Crystal	Space group	Method	Remark	Atomic volume [Å^3/atom]
Ru₂FePd₅	I4/mmm	DFT (PBEsol)	not the ground state	14
NaBa₂SbO	P4/mmm	MACE-MPA-0 (machine-learned potential)	-	29
Ba2EuCaMg2	I4/mmm	DFT (PBEsol)	not the ground state	40
CdSnGeO₅	C2/c	DFT (PBEsol)	-	13
ZrGaGe₂	I4/mmm	PET-OMAD-S (machine-learned potential)	-	17
In₂GaAs₂Sb	P1	HSE06 hybrid DFT	-	28
ordered Sc₀.₃₇₅In₀.₃₇₅Al₀.₁₂₅Ga₀.₁₂₅N	P2/m	PET-OMat-S (machine-learned potential)	-	12
SnGe4Se6	C2/m	DFT (PBEsol)	-	23